Within PET-MAD-S 1.6+D3(BJ) (machine-learned potential), AlFrO2 (Fd-3m) is found to have a GH of 48.48 GPa, an isotropic Young's modulus in the Voigt–Reuss–Hill (VRH) scheme of 127.2 GPa, a ν_VRH of 0.312, an isotropic aggregate VP of 5.127 km s⁻¹, an isotropic aggregate VS of 2.678 km s⁻¹ and a Debye temperature ΘD from the average sound velocity of 344.8 K.
Within PET-OMAD-S (machine-learned potential), Mg2CdS3 (I-4m2) is found to have a GH of 17.16 GPa, an isotropic Young's modulus in the Voigt–Reuss–Hill (VRH) scheme of 46.82 GPa, a second-order elastic constant C11 of 86.40 GPa, a second-order elastic constant C12 of 36.33 GPa, a second-order elastic constant C13 of 50.97 GPa and a second-order elastic constant C33 of 67.98 GPa.
Within PET-OMAD-S (machine-learned potential), ordered Ga0.5Al0.5Sb (P-4m2) is found to have a GH of 27.83 GPa, an isotropic Young's modulus in the Voigt–Reuss–Hill (VRH) scheme of 69.99 GPa, a second-order elastic constant C11 of 90.65 GPa, a second-order elastic constant C12 of 17.57 GPa, a second-order elastic constant C13 of 35.63 GPa and a second-order elastic constant C33 of 73.45 GPa.
Within PET-OMAD-S (machine-learned potential), Ga5N3PAs (Imm2) is found to have a GH of 58.34 GPa, an isotropic Young's modulus in the Voigt–Reuss–Hill (VRH) scheme of 151.1 GPa, a ν_VRH of 0.295, a HV (empirical estimate) of 8.810 GPa, an isotropic aggregate VP of 6.002 km s⁻¹ and an isotropic aggregate VS of 3.236 km s⁻¹.
Within PET-OMAD-S (machine-learned potential), AlGa3SnSb2Te (Cm) is found to have a GH of 24.11 GPa, an isotropic Young's modulus in the Voigt–Reuss–Hill (VRH) scheme of 61.42 GPa, a max. Γ phonon freq. (computed cell) of 316.2 cm^-1, an energy relative to the composition-weighted average of Ga4SnSb2Te and Al4SnSb2Te in their I-42m forms of 1.179 meV per atom, a ν_VRH of 0.274 and an isotropic aggregate VP of 3.865 km s⁻¹.
Cd2Sn2PAs3 (C2) was studied in SOGGA, where its GH equals 24.41 GPa, its isotropic Young's modulus in the Voigt–Reuss–Hill (VRH) scheme equals 64.34 GPa, its ν_VRH equals 0.318, its isotropic aggregate VP equals 4.067 km s⁻¹, its isotropic aggregate VS equals 2.101 km s⁻¹ and its Debye temperature ΘD from the average sound velocity equals 233.6 K.
Within PET-OMAD-S+D3(BJ) (machine-learned potential), Sb4Te4SeS3 (P1) is found to have a GH of 17.84 GPa, an isotropic Young's modulus in the Voigt–Reuss–Hill (VRH) scheme of 46.94 GPa, a max. Γ phonon freq. (computed cell) of 304.0 cm^-1, a ν_VRH of 0.315, an isotropic aggregate VP of 3.228 km s⁻¹ and an isotropic aggregate VS of 1.677 km s⁻¹.
Within SevenNet-0 (machine-learned potential), Mn2LaGeSi (I4mm) is found to have a GH of 35.01 GPa, an isotropic Young's modulus in the Voigt–Reuss–Hill (VRH) scheme of 93.48 GPa, a second-order elastic constant C11 of 132.7 GPa, a second-order elastic constant C12 of 88.12 GPa, a second-order elastic constant C13 of 74.08 GPa and a second-order elastic constant C33 of 118.1 GPa.
Within SevenNet-0+D3(BJ) (machine-learned potential), BiBa4P3O10 (P1) is found to have a GH of 14.27 GPa, an isotropic Young's modulus in the Voigt–Reuss–Hill (VRH) scheme of 38.71 GPa, a ν_VRH of 0.356, an isotropic aggregate VP of 3.488 km s⁻¹, an isotropic aggregate VS of 1.648 km s⁻¹ and a Debye temperature ΘD from the average sound velocity of 211.6 K.
Within MACE-MPA-0 (machine-learned potential), In2CoPd (Fm-3m) is found to have a GH of 35.93 GPa, an isotropic Young's modulus in the Voigt–Reuss–Hill (VRH) scheme of 98.56 GPa, a second-order elastic constant C11 of 153.5 GPa, a second-order elastic constant C12 of 115.3 GPa, a second-order elastic constant C44 of 54.76 GPa and a ν_VRH of 0.372.
CdAg2SiSe2S2 (Pc) was studied in PBEsol, where its GH equals 16.34 GPa, its isotropic Young's modulus in the Voigt–Reuss–Hill (VRH) scheme equals 45.01 GPa, its max. Γ phonon freq. (computed cell) equals 494.0 cm^-1, its energy relative to the composition-weighted average of Ag2CdSiS4 and Ag2CdSiSe4 in their Pmn21 forms equals 1.038 meV per atom, its ν_VRH equals 0.377 and its isotropic aggregate VP equals 3.996 km s⁻¹.
HgRbF (P4/nmm) was studied in PET-MAD-S 1.6 (machine-learned potential), where its GH equals 7.79 GPa, its isotropic Young's modulus in the Voigt–Reuss–Hill (VRH) scheme equals 20.76 GPa, its second-order elastic constant C11 equals 37.88 GPa, its second-order elastic constant C12 equals 23.87 GPa, its second-order elastic constant C13 equals 12.91 GPa and its second-order elastic constant C33 equals 22.69 GPa.